Crystal, Case, Theory, Remark, Result
α-alumina, "O_{i}–O_{i} center, net charge 0 e", r2SCAN, -, mean Bader charge per atom for 2 Al atoms lying 3.2 Å from the defect center 2.50 e; mean Bader charge per atom for 2 O atoms lying 3.8 Å from the defect center -1.66 e
wurtzite aluminum nitride, "Al_{i}, net charge -1 e", r2SCAN, -, net atomic charge from Bader analysis for one Al atom 2.8 Å from the center of the defect 2.38 e; mean Bader charge per atom for 2 N atoms lying 2.9 Å from the defect center -2.40 e; mean Bader charge per atom for 2 N atoms lying 3.2 Å from the defect center -2.40 e; mean Bader charge per atom for 2 Al atoms lying 3.3 Å from the defect center 2.40 e; net atomic charge from Bader analysis for one N atom 3.4 Å from the center of the defect -2.43 e; net atomic charge from Bader analysis for one N atom 3.5 Å from the center of the defect -2.41 e
single Al impurity in carbon-doped silicon oxide (SiCOH) with 25% CH2 bridging, "charge state +2, averaged over the lowest-energy site in each cell", r2SCAN, the glass is a bond-switching model, Bader charge of Al 1.85 e; net spin moment 1 Bohr magnetons
NiAl(110) (clean surface), "surface Al atom (bonded to 6 Ni and 4 Al, and to Cl of the adsorbate; level with the adsorbate-free surface's top heavy atom) beside adsorbed atomic Cl, θ = 1.08 nm⁻²", r2SCAN on r2SCAN+rVV10 geometries, -, "Bader charge on Al in the ground state 1.74 e; Bader charge on core-ionised Al, counting the hole's positive charge 0.30 e"
bare Al(111), "surface Al atom (bonded to 6 Al, and to N of the adsorbate; 0.7 Å above the adsorbate-free surface's top heavy atom) beside intact adsorbed SiMe3(NMe2), coverage 0.91 per nm²", r2SCAN on r2SCAN+rVV10 geometries, -, "Bader charge on Al in the ground state 0.49 e; Bader charge on core-ionised Al, counting the hole's positive charge -0.54 e"
TaN(001)/a-Al2O3/TaN(001) MIM structure with 4.8 added oxygen atoms per nm², Al atom (bonded to 5 O at 1.74 to 2.14 Å; 5.4 Å into the amorphous Al2O3 from the electrode's outer plane) in a stack, r2SCAN, "one small model of the interface; the stack has a lower, rebuilt form", Bader charge on Al in the ground state 2.59 e; number of electrons gained by the core-ionized atom in bands within ~1 eV of E_F 0.07
bare RuAl(110), "surface Al atom (bonded to 6 Ru and 3 Al, and to Cl of the adsorbate; level with the adsorbate-free surface's top heavy atom; one of 2 alike) beside reacted GeCl4 (split into ClGe (on Ru) and 3 × Cl (on Al and Ru)), coverage 1.00 per nm²", r2SCAN on r2SCAN+rVV10 geometries, other products may be lower, "Bader charge on Al in the ground state 1.91 e; Bader charge on core-ionised Al, counting the hole's positive charge 0.60 e"